Computed values

At the DFT (r2SCAN) level, Ba2BiTaO6 (space group C2/m) shows a density of 8.01 g/cm³, an energy above competing phases of 10 meV/atom and a cohesive energy of 5.91 eV/atom. At the r2SCAN+D4 level, CdZnCl4 (space group I-4) shows a formation energy of -1.4 eV per atom. At the DFT (r2SCAN) level, Zn2Pt2Ca (space group No. 139) shows a resistivity at 300 K of a square wire 8 nm wide in r2SCAN of 20.5 μΩ cm. According to rev-vdW-DF2, CdIBr (space group No. 156) has a formation energy of -0.7 eV per atom. At the optB86b-vdW level, GaC2N3 (space group No. 63) shows a formation energy of 0.3 eV per atom. According to r2SCAN+rVV10, for the best-conducting or the mean polarisation, LuCoC (space group P42/mmc) has an energy of the lowest plasmon for the best-conducting or the mean polarisation of 17.58 eV. At the r2SCAN with spin-orbit coupling level, HgIn2Se4 (mercury indium selenide) (space group No. 12) shows a spin splitting at the valence edge in r2SCAN of 0.000 meV, a Rashba coefficient of the valence edge in r2SCAN of 0.00 eV Å, a spin splitting at the conduction edge in r2SCAN of 0.000 meV, a Rashba coefficient of the conduction edge in r2SCAN of 0.00 eV Å and a valley splitting of the valence edge in r2SCAN of 0.000 meV. At the hybrid DFT (HSE06) level, NaKH2 (space group No. 227) shows a calculated least direct gap of 4.76 eV.